Relaxed structures from a DFT study of these cases:
- N on O's site with added H near the interface of amorphous HfO2 on amorphous In3GaZn2O8
- N on O's site near the interface of amorphous HfO2 on amorphous In3GaZn2O8

They can include metastable forms and reference structures, such as a clean host or a free molecule. Learned potentials proposed many of the starting structures, and made any amorphous part.

A periodic cell (Ga10HHf40In30NO159Zn20, charge +6), relaxed in HSE06:
261
Lattice="11 0 0 0 11 0 0 0 26.6804" pbc="T T T"
O 5.175 3.353 0.059
In 1.639 9.255 0.29
O 4.253 5.836 0.371
O 4.992 10.979 0.56
Ga 0.741 4.103 0.716
O 3.384 8.298 0.768
In 9.585 1.812 0.924
O 10.39 5.444 0.896
Zn 4.865 1.794 1.124
O 0.216 7.797 1.179
O 6.97 5.425 1.414
O 7.388 9.63 1.481
Zn 6.851 7.497 1.583
In 9.562 9.358 1.821
O 0.474 2.645 1.88
O 0.628 10.201 1.909
In 1.752 0.957 1.966
Zn 5.678 4.098 1.98
O 1.831 5.03 2.017
In 4.731 9.51 2.005
Zn 7.136 0.45 2.122
In 3.563 6.542 2.152
O 9.168 0.388 2.436
In 8.766 5.226 2.361
Ga 0.604 6.424 2.411
O 8.697 7.425 2.371
O 3.411 2.12 2.501
O 6.268 2.231 2.503
O 9.009 3.179 2.774
O 5.269 7.641 2.866
O 3.026 10.427 2.982
Zn 2.924 3.824 3.26
O 1.98 7.319 3.298
O 4.551 4.959 3.355
O 5.696 10.673 3.592
O 10.48 5.684 3.689
In 1.46 9.239 3.686
Zn 4.17 0.857 3.824
Zn 7.541 2.425 3.912
In 10.85 3.483 3.888
O 10.271 9.146 4.021
O 0.564 1.346 4.096
In 9.884 0.178 4.424
O 7.811 5.507 4.361
In 9.09 7.378 4.517
In 5.747 6.369 4.594
O 7.942 0.636 4.897
O 1.833 3.665 4.94
O 7.139 7.911 5.155
In 6.604 9.823 5.235
O 3.443 1.203 5.619
O 3.805 6.668 5.598
O 9.707 3.489 5.687
O 1.86 9.22 5.744
O 6.968 3.018 5.751
In 1.459 1.597 5.9
Ga 8.018 4.545 5.917
In 2.663 5.077 6.265
Ga 3.295 8.26 6.342
O 4.708 9.528 6.449
O 10.726 0.145 6.455
O 6.138 5.361 6.503
O 9.887 7.735 6.454
Zn 0.165 9.168 6.695
Ga 4.378 0.273 6.826
In 7.721 1.373 6.836
Zn 5.452 3.5 7.019
O 7.418 10.331 7.14
O 0.994 5.285 7.399
O 5.602 1.421 7.488
In 10.538 3.845 7.576
O 8.725 5.118 7.602
O 0.954 2.238 7.836
O 3.648 3.96 7.811
Ga 9.232 6.89 7.886
Zn 6.208 6.422 8.01
O 2.823 7.617 8.033
O 8.996 2.102 8.294
O 3.173 10.943 8.379
In 10.558 0.578 8.516
O 7.66 7.518 8.718
O 0.514 9.623 8.695
Zn 1.455 6.343 8.901
O 6.341 3.633 8.971
In 7.374 9.625 9.002
Zn 2.312 2.905 9.116
N 2.708 0.766 9.249
O 10.492 6.971 9.272
Zn 5.833 1.731 9.423
In 2.393 9.072 9.352
In 8.248 3.694 9.63
O 10.286 4.256 9.75
O 9.252 10.093 9.736
In 4.527 4.45 9.776
O 5.404 6.353 9.811
O 4.198 2.381 10.123
O 6.932 0.42 10.196
Ga 10.534 8.773 10.246
O 2.356 0.208 10.261
O 2.724 5.634 10.251
O 10.796 1.131 10.521
H 4.857 9.085 10.592
Ga 9.926 5.943 10.806
O 1.284 8.043 10.818
O 6.339 9.002 10.772
O 3.88 9.057 10.822
In 7.103 7.055 10.975
O 1.831 3.013 11.072
O 8.149 5.282 11.13
In 8.888 0.631 11.245
In 3.875 7.063 11.269
O 9.192 7.723 11.302
O 8.611 2.697 11.505
In 10.771 3.034 11.538
Ga 6.228 10.568 11.819
Zn 0.86 0.397 12.146
In 3.834 2.119 12.142
O 4.179 4.244 12.108
In 2.094 4.806 12.157
O 10.958 5.225 12.162
O 10.831 9.73 12.17
O 5.688 1.248 12.496
O 5.559 6.822 12.542
O 7.916 10.576 12.752
Zn 8.098 4.025 12.89
In 1.255 8.259 12.896
O 2.72 6.654 13.067
O 2.526 0.898 13.243
O 10.712 1.594 13.166
In 9.177 8.785 13.15
Ga 5.145 5.2 13.352
O 5.334 10.012 13.551
O 6.444 4.04 13.804
O 1.302 3.877 13.898
O 10.664 7.401 13.863
Zn 5.934 8.195 14.018
O 7.755 7.724 14.062
Zn 3.453 10.385 14.318
Hf 6.374 0.637 14.434
O 9.242 4.438 14.376
Hf 10.958 5.483 14.41
O 2.327 8.773 14.576
Hf 1.203 2.006 14.751
Zn 9.865 0.737 14.889
O 4.383 5.367 15.021
O 5.029 1.978 15.135
O 8.14 0.327 15.349
O 0.588 10.95 15.302
Hf 3.167 7.056 15.416
Zn 8.272 6.742 15.605
O 4.915 8.096 15.633
O 10.534 2.449 15.71
Hf 5.796 3.905 15.827
O 1.49 5.936 15.765
O 2.459 2.4 16.242
O 7.447 2.68 16.238
O 9.97 5.901 16.217
O 3.129 10.748 16.214
O 5.871 10.851 16.235
O 7.002 5.397 16.389
Hf 9.199 3.83 16.478
Hf 1.395 9.739 16.737
Hf 4.308 1.216 16.961
O 7.635 7.945 17.061
O 2.491 7.898 17.201
O 10.802 8.285 17.348
Hf 5.815 8.96 17.254
Hf 7.789 0.879 17.36
O 4.685 3.401 17.386
O 0.119 4.139 17.588
Hf 0.614 6.388 17.643
O 9.499 10.695 17.649
Hf 1.989 3.336 17.942
O 9.213 2.11 18.188
O 8.607 4.646 18.216
O 5.968 1.295 18.37
Hf 7.076 6.04 18.381
O 5.298 7.416 18.415
Hf 9.061 8.811 18.35
O 4.493 9.956 18.521
O 7.235 10.043 18.516
O 1.313 10.698 18.459
O 3.349 1.912 18.714
O 2.169 5.219 18.67
O 0.874 2.15 19.114
Hf 10.489 0.581 19.245
O 5.973 4.845 19.362
Hf 5.249 3.027 19.51
Hf 10.042 3.697 19.458
O 10.678 5.905 19.485
O 8.348 7.203 19.499
Hf 3.647 8.185 19.481
O 1.535 7.754 19.74
O 10.04 9.508 19.976
Hf 2.509 0.7 20.15
Hf 5.902 10.741 20.071
O 6.83 2.463 20.544
Hf 1.531 5.806 20.627
O 9.823 1.956 20.676
O 8.71 4.521 20.743
O 3.63 6.567 20.67
O 4.515 1.051 20.764
O 2.716 9.739 20.773
O 5.063 9.052 20.912
O 0.633 0.204 21.001
O 0.485 4.008 21.011
O 4.291 3.694 21.19
Hf 9.292 6.36 21.165
Hf 0.709 9.086 21.206
O 7.342 10.658 21.388
O 2.292 1.941 21.753
O 0.117 6.992 21.861
Hf 7.481 3.512 22.033
Hf 0.305 2.153 22.086
O 8.024 7.617 22.105
Hf 4.381 5.492 22.265
O 6.391 5.219 22.407
O 2.249 5.612 22.521
Hf 3.904 9.148 22.64
Hf 4.148 2.167 22.711
Hf 8.2 9.527 22.676
O 1.967 8.56 22.828
O 10.216 9.403 22.8
O 8.818 5.369 23.1
O 4.176 0.046 23.157
O 6.192 2.358 23.285
O 8.907 2.599 23.271
O 4.812 7.379 23.283
O 0.593 0.673 23.733
O 4.048 4.053 23.688
O 0.431 3.245 23.81
Hf 7.209 6.609 23.794
Hf 1.379 6.854 23.792
O 7.241 8.656 24.267
O 8.606 10.89 24.28
Hf 9.707 4.165 24.51
O 3.225 1.848 24.633
Hf 7.524 1.673 24.679
Hf 10.505 10.258 24.689
O 10.932 5.897 24.839
O 3.712 9.188 24.866
O 6.105 0.195 24.979
O 5.725 5.816 25.035
O 2.807 6.286 25.041
Hf 4.093 0.099 25.29
Hf 1.165 1.906 25.273
O 0.569 8.482 25.255
O 7.995 3.501 25.46
O 8.391 6.307 25.522
Hf 4.467 7.405 25.639
Hf 3.812 4.378 25.652
Hf 7.266 9.85 26.076
O 10.816 0.576 26.197
O 10.545 3.134 26.182
Hf 10.093 7.092 26.226
O 2.104 3.557 26.283
Zn 6.891 4.841 26.262
O 9.261 9.077 26.263
O 2.334 0.302 26.535
O 6.018 8.282 26.603
O 7.893 0.948 26.657

A periodic cell (Ga10HHf40In30NO159Zn20, charge +5, net moment 1 μB), relaxed in HSE06:
261
Lattice="11 0 0 0 11 0 0 0 26.6804" pbc="T T T"
O 5.159 3.36 0.073
In 1.635 9.266 0.302
O 4.256 5.847 0.365
O 4.975 10.995 0.574
Ga 0.74 4.11 0.712
O 3.387 8.314 0.765
In 9.585 1.822 0.93
O 10.386 5.449 0.89
Zn 4.852 1.807 1.157
O 0.218 7.801 1.173
O 6.968 5.442 1.412
O 7.392 9.644 1.475
Zn 6.847 7.52 1.589
In 9.572 9.373 1.825
O 0.474 2.653 1.874
O 0.639 10.199 1.931
In 1.743 0.963 2.005
Zn 5.68 4.118 1.994
O 1.832 5.038 2.009
In 4.714 9.533 2.024
Zn 7.134 0.456 2.136
In 3.564 6.555 2.142
O 9.172 0.4 2.441
In 8.761 5.247 2.369
Ga 0.607 6.434 2.409
O 8.695 7.445 2.364
O 3.407 2.124 2.545
O 6.287 2.258 2.49
O 9.012 3.198 2.776
O 5.26 7.659 2.863
O 3.014 10.428 3.027
Zn 2.923 3.844 3.28
O 1.988 7.321 3.293
O 4.544 4.988 3.368
O 5.693 10.704 3.587
O 10.478 5.708 3.68
In 1.468 9.225 3.746
Zn 4.146 0.851 3.888
Zn 7.545 2.433 3.915
In 10.847 3.514 3.892
O 10.275 9.16 4.014
O 0.556 1.383 4.098
In 9.891 0.188 4.439
O 7.807 5.544 4.357
In 9.066 7.414 4.516
In 5.721 6.409 4.618
O 7.95 0.656 4.899
O 1.826 3.723 4.952
O 7.111 7.952 5.136
In 6.564 9.864 5.265
O 3.41 1.205 5.662
O 6.985 3.036 5.739
O 9.738 3.567 5.7
O 3.816 6.729 5.719
O 1.845 9.152 5.803
In 1.441 1.653 5.912
Ga 8.022 4.566 5.907
In 2.66 5.114 6.303
O 9.842 7.791 6.446
O 10.762 0.165 6.452
O 6.133 5.371 6.485
Ga 3.315 8.315 6.502
O 4.709 9.586 6.462
In 7.71 1.383 6.847
Zn 0.168 9.177 6.766
Ga 4.296 0.298 6.941
Zn 5.451 3.506 7.006
O 7.428 10.338 7.137
O 5.602 1.445 7.46
O 1.032 5.471 7.46
In 10.578 4.006 7.579
O 8.703 5.157 7.586
O 0.907 2.372 7.791
O 3.655 3.972 7.788
Ga 9.149 6.944 7.859
Zn 6.149 6.427 7.996
O 8.969 2.094 8.305
O 2.959 7.797 8.266
In 10.594 0.639 8.501
O 3.202 10.925 8.462
O 7.579 7.548 8.692
O 0.487 9.654 8.735
O 6.34 3.648 8.954
Zn 1.489 6.502 9.007
In 7.271 9.634 8.998
Zn 2.318 2.801 9.123
O 10.365 6.992 9.246
N 2.513 0.763 9.277
Zn 5.8 1.741 9.394
In 8.245 3.687 9.62
In 2.366 9.23 9.574
O 10.274 4.269 9.741
O 9.171 10.073 9.738
In 4.511 4.453 9.764
O 5.419 6.339 9.815
O 4.181 2.423 10.077
O 6.894 0.422 10.168
Ga 10.469 8.769 10.207
O 2.787 5.674 10.296
O 2.492 0.204 10.466
O 10.753 1.162 10.492
O 1.176 7.889 10.706
O 6.107 8.961 10.726
Ga 9.912 5.947 10.79
In 7.111 7.093 10.951
O 1.82 3.012 11.089
O 8.135 5.288 11.116
In 8.856 0.629 11.208
In 3.999 7.097 11.247
O 9.144 7.728 11.323
O 8.599 2.697 11.51
In 10.76 3.042 11.547
O 3.313 9 11.647
Ga 6.19 10.526 11.737
Zn 0.915 0.399 12.01
In 3.763 2.059 12.06
O 4.181 4.19 12.119
O 10.957 5.222 12.141
H 4.022 9.464 12.124
O 10.887 9.705 12.102
In 2.117 4.814 12.153
O 5.615 1.175 12.46
O 5.614 6.778 12.564
O 7.865 10.546 12.707
In 1.359 8.25 12.807
Zn 8.098 4.054 12.873
O 10.742 1.545 13.128
O 2.746 6.604 13.125
In 9.244 8.796 13.144
O 2.521 0.904 13.295
Ga 5.133 5.151 13.35
O 5.239 9.936 13.494
O 6.462 4.025 13.816
O 10.735 7.415 13.819
O 1.283 3.873 13.886
Zn 5.948 8.16 14.028
O 7.799 7.827 14.128
Hf 6.33 0.558 14.374
O 9.249 4.478 14.36
Hf 10.982 5.505 14.386
Zn 3.369 10.378 14.355
O 2.28 8.751 14.624
Hf 1.199 2 14.719
Zn 9.857 0.741 14.833
O 4.398 5.34 15.029
O 5.088 1.954 15.138
O 8.112 0.391 15.299
O 0.566 10.947 15.32
Hf 3.162 7.024 15.394
Zn 8.296 6.751 15.605
O 4.915 8.06 15.638
O 10.514 2.446 15.678
Hf 5.822 3.898 15.827
O 1.503 5.896 15.782
O 2.463 2.38 16.218
O 9.994 5.916 16.207
O 3.119 10.732 16.249
O 5.857 10.795 16.197
O 7.477 2.724 16.302
O 7.016 5.41 16.382
Hf 9.226 3.85 16.457
Hf 1.377 9.714 16.719
Hf 4.318 1.204 16.938
O 7.636 7.928 17.08
O 2.477 7.859 17.216
Hf 5.816 8.938 17.248
Hf 7.8 0.892 17.331
O 4.674 3.391 17.372
O 10.797 8.276 17.354
O 0.129 4.126 17.58
Hf 0.636 6.389 17.638
O 9.494 10.686 17.628
Hf 2.002 3.324 17.918
O 9.229 2.088 18.203
O 8.63 4.648 18.212
O 5.971 1.283 18.341
Hf 7.092 6.029 18.373
O 5.3 7.398 18.422
Hf 9.056 8.81 18.35
O 4.5 9.934 18.522
O 7.236 10.04 18.507
O 1.305 10.678 18.459
O 3.355 1.896 18.697
O 2.178 5.196 18.68
O 0.886 2.142 19.106
Hf 10.493 0.573 19.23
O 5.986 4.821 19.342
Hf 10.054 3.686 19.449
Hf 5.248 3.012 19.492
O 10.691 5.889 19.488
O 8.358 7.194 19.503
Hf 3.647 8.17 19.467
O 1.535 7.741 19.744
O 10.036 9.508 19.976
Hf 2.509 0.688 20.131
Hf 5.907 10.729 20.057
O 6.83 2.444 20.531
Hf 1.537 5.791 20.625
O 4.518 1.042 20.749
O 9.834 1.947 20.677
O 8.717 4.507 20.74
O 3.635 6.558 20.669
O 2.721 9.73 20.765
O 5.069 9.045 20.91
O 0.639 0.196 20.996
O 0.49 3.997 21.017
O 4.304 3.688 21.185
Hf 9.3 6.348 21.16
Hf 0.713 9.081 21.198
O 7.341 10.649 21.383
O 2.3 1.932 21.741
O 0.12 6.986 21.863
Hf 7.478 3.499 22.017
Hf 0.315 2.144 22.08
O 8.033 7.612 22.102
Hf 4.385 5.485 22.263
O 6.397 5.213 22.399
O 2.254 5.606 22.523
Hf 3.91 9.149 22.631
Hf 4.149 2.157 22.703
Hf 8.207 9.522 22.669
O 1.972 8.56 22.824
O 10.222 9.401 22.798
O 8.823 5.368 23.097
O 4.184 0.045 23.155
O 6.192 2.35 23.278
O 8.9 2.597 23.267
O 4.815 7.378 23.28
O 0.6 0.669 23.736
O 4.052 4.046 23.687
O 0.428 3.236 23.808
Hf 7.214 6.607 23.787
Hf 1.382 6.855 23.787
O 7.246 8.655 24.26
O 8.607 10.889 24.276
Hf 9.708 4.162 24.504
O 3.222 1.842 24.629
Hf 7.525 1.674 24.677
Hf 10.508 10.256 24.688
O 10.934 5.896 24.836
O 3.716 9.192 24.862
O 6.104 0.197 24.989
O 5.726 5.815 25.029
O 2.811 6.291 25.037
Hf 4.091 0.101 25.298
Hf 1.165 1.902 25.279
O 0.574 8.484 25.254
O 7.99 3.506 25.454
O 8.393 6.311 25.516
Hf 3.813 4.384 25.649
Hf 4.472 7.413 25.633
Hf 7.276 9.853 26.073
O 10.814 0.573 26.198
O 10.542 3.135 26.18
Hf 10.096 7.093 26.223
O 2.101 3.567 26.272
Zn 6.894 4.849 26.265
O 9.267 9.079 26.261
O 2.332 0.311 26.544
O 6.026 8.287 26.593
O 7.902 0.954 26.65

A periodic cell (Ga10Hf40In30O160Zn20), relaxed in r2SCAN:
260
Lattice="11 0 0 0 11 0 0 0 26.6804" pbc="T T T"
O 4.303 5.724 0.332
In 1.72 9.231 0.278
O 5.026 10.995 0.537
Ga 0.819 4.054 0.736
O 3.477 8.25 0.741
O 10.481 5.349 0.886
In 9.626 1.795 0.951
O 0.432 7.709 1.101
Zn 4.969 1.851 1.153
O 6.954 5.308 1.416
Zn 6.897 7.4 1.446
O 7.399 9.602 1.474
O 8.861 7.311 1.615
In 9.624 9.366 1.793
O 0.556 2.584 1.868
O 0.714 10.142 1.921
O 1.917 4.978 2.036
In 4.83 9.505 1.999
In 1.833 0.913 2.068
In 3.65 6.485 2.119
Zn 7.208 0.411 2.169
In 8.838 5.213 2.288
O 6.435 2.265 2.44
Ga 0.728 6.416 2.409
O 9.231 0.363 2.464
Zn 5.904 4.093 2.452
O 3.541 2.087 2.576
O 9.109 3.163 2.735
O 5.37 7.598 2.782
O 3.111 10.364 3.03
Zn 2.991 3.785 3.349
O 2.108 7.277 3.321
O 4.566 4.985 3.464
O 5.791 10.743 3.525
O 10.516 5.779 3.653
In 1.563 9.177 3.821
Zn 7.721 2.335 3.915
In 10.923 3.449 3.926
O 10.292 9.021 3.878
Zn 4.19 0.768 3.987
O 0.677 1.288 4.118
O 7.858 5.547 4.219
In 10.018 0.063 4.513
In 9.23 7.311 4.596
In 5.735 6.51 4.667
O 8.087 0.627 4.926
O 7.273 7.976 4.931
O 1.87 3.695 4.971
In 6.701 9.878 5.215
O 7.059 3.005 5.631
O 9.788 3.63 5.692
O 3.478 1.051 5.771
Ga 8.034 4.569 5.814
O 3.853 6.731 5.784
O 1.879 9.078 5.9
In 1.528 1.631 5.991
O 4.774 9.495 6.157
In 2.656 5.125 6.367
O 6.195 5.324 6.355
O 9.855 7.968 6.463
O 10.867 0.147 6.552
Ga 3.404 8.298 6.621
In 7.776 1.42 6.895
Ga 4.502 0.131 6.998
Zn 5.455 3.492 6.971
Zn 0.275 9.177 6.969
O 7.368 10.373 7.143
O 5.677 1.548 7.383
O 8.695 5.296 7.449
O 1.047 5.638 7.526
In 10.567 4.148 7.637
O 0.905 2.506 7.778
O 3.678 3.985 7.794
Ga 9.036 7.097 7.806
Zn 6.388 6.021 8.087
O 9.006 2.171 8.363
O 3.02 7.975 8.458
In 10.701 0.706 8.619
O 7.457 7.583 8.635
O 6.377 3.96 8.827
O 4.412 10.575 8.751
O 0.568 9.605 8.918
In 7.079 9.623 8.996
Zn 2.311 2.822 9.137
Zn 1.46 6.713 9.1
O 10.2 7.106 9.166
Zn 5.375 1.317 9.307
O 1.945 0.894 9.409
In 2.609 9.798 9.492
In 8.19 3.696 9.718
O 9.079 10.073 9.689
O 10.238 4.366 9.787
In 4.505 4.474 9.808
O 5.512 6.305 9.82
O 4.123 2.467 10.04
O 6.75 0.378 10.229
Ga 10.391 8.774 10.23
O 2.856 5.805 10.306
O 10.558 1.203 10.61
O 2.318 0.5 10.812
Ga 10.06 6.098 10.844
In 4.097 7.497 10.755
O 5.938 8.893 10.784
O 0.689 7.368 10.937
O 1.738 3.143 11.101
In 7.089 7.066 11.056
In 8.654 0.627 11.164
O 8.189 5.323 11.21
O 9.024 7.803 11.369
O 2.958 9.002 11.49
O 8.491 2.71 11.613
In 10.681 3.079 11.601
Ga 5.96 10.469 11.782
Zn 0.775 0.381 12.05
In 3.571 2.033 12.004
O 4.09 4.155 12.146
In 2.073 4.957 12.087
O 10.825 9.693 12.097
O 10.861 5.152 12.289
O 5.439 1.14 12.491
O 5.374 6.835 12.527
O 7.716 10.55 12.741
In 1.356 8.262 12.756
Zn 8.145 4.202 12.91
O 10.743 1.583 13.217
In 9.181 8.83 13.193
Ga 5.053 5.179 13.288
O 2.495 0.938 13.463
O 2.279 6.475 13.52
O 5.222 9.915 13.616
O 6.463 4.145 13.8
O 10.679 7.504 13.943
O 1.314 3.887 13.973
Zn 5.844 8.094 14.007
O 7.706 7.748 14.089
Hf 6.307 0.536 14.345
Zn 3.357 10.344 14.284
O 9.276 4.578 14.44
Hf 0.092 5.6 14.434
Hf 1.211 2.063 14.729
O 2.243 8.766 14.72
Zn 9.843 0.773 14.824
O 4.377 5.347 15.025
O 5.122 1.99 15.155
O 8.104 0.396 15.299
Hf 3.108 6.978 15.422
O 0.504 10.935 15.379
Zn 8.328 6.73 15.558
O 4.875 8.034 15.675
O 10.493 2.435 15.759
Hf 5.828 3.932 15.783
O 1.536 5.82 16.005
O 3.131 10.763 16.248
O 5.867 10.819 16.225
O 2.482 2.408 16.264
O 7.501 2.764 16.31
O 10.023 5.969 16.291
Hf 9.256 3.889 16.445
O 7.003 5.446 16.388
Hf 1.398 9.737 16.665
Hf 4.312 1.243 16.914
O 7.63 7.951 17.048
Hf 5.798 8.942 17.222
Hf 7.782 0.91 17.313
O 2.512 7.861 17.338
O 4.712 3.447 17.383
O 10.806 8.311 17.382
O 9.474 10.691 17.624
O 0.1 4.117 17.653
Hf 0.627 6.442 17.737
Hf 1.977 3.345 17.945
O 8.597 4.632 18.231
O 5.962 1.302 18.343
O 9.191 2.06 18.278
Hf 9.037 8.817 18.325
Hf 7.08 6.035 18.363
O 5.297 7.405 18.433
O 4.479 9.931 18.529
O 7.224 10.042 18.522
O 1.302 10.684 18.464
O 3.354 1.929 18.708
O 2.178 5.178 18.779
O 0.875 2.129 19.134
Hf 10.475 0.556 19.232
O 5.979 4.863 19.396
Hf 3.578 8.159 19.382
Hf 5.245 3.038 19.471
Hf 10.015 3.662 19.467
O 10.653 5.862 19.54
O 8.352 7.197 19.491
O 1.451 7.705 19.743
O 10.002 9.504 19.983
Hf 2.495 0.672 20.097
Hf 5.902 10.721 20.053
O 6.814 2.457 20.542
O 4.508 1.038 20.739
O 9.814 1.92 20.719
O 8.687 4.496 20.748
Hf 1.505 5.767 20.682
O 3.603 6.609 20.686
O 2.707 9.696 20.729
O 5.084 9.056 20.919
O 0.633 0.171 21.004
O 4.256 3.697 21.147
O 0.464 3.979 21.056
Hf 9.276 6.337 21.167
Hf 0.691 9.069 21.201
O 7.338 10.669 21.392
O 2.285 1.914 21.724
O 0.084 6.97 21.905
Hf 7.48 3.484 22.041
Hf 0.303 2.124 22.102
O 8.007 7.599 22.097
Hf 4.383 5.492 22.229
O 6.39 5.192 22.408
O 2.248 5.623 22.558
Hf 3.903 9.123 22.601
Hf 4.137 2.139 22.664
Hf 8.199 9.515 22.664
O 1.954 8.555 22.818
O 10.212 9.388 22.785
O 4.182 0.019 23.123
O 8.831 5.342 23.095
O 6.176 2.34 23.278
O 8.895 2.585 23.293
O 4.804 7.361 23.289
O 4.025 4.04 23.628
O 0.596 0.651 23.73
O 0.432 3.232 23.817
Hf 7.237 6.573 23.828
Hf 1.337 6.864 23.844
O 7.272 8.634 24.263
O 8.61 10.895 24.256
O 3.203 1.823 24.563
Hf 9.717 4.174 24.555
Hf 7.514 1.669 24.695
Hf 10.502 10.222 24.696
O 6.122 0.155 24.937
O 10.915 5.887 24.897
O 3.728 9.185 24.868
O 5.733 5.761 25.011
O 2.787 6.293 25.055
O 0.578 8.481 25.239
Hf 4.111 0.105 25.282
Hf 1.167 1.861 25.286
O 8.017 3.485 25.495
O 8.389 6.248 25.503
Hf 3.846 4.294 25.6
Hf 4.469 7.365 25.611
Hf 7.277 9.847 26.073
O 10.833 0.524 26.202
O 10.577 3.081 26.177
O 9.284 9.112 26.218
O 2.145 3.506 26.268
Zn 6.724 4.641 26.315
O 5.239 3.112 26.397
Hf 10.026 7.083 26.354
O 2.37 0.305 26.518
O 6.049 8.246 26.535
O 7.919 0.918 26.649
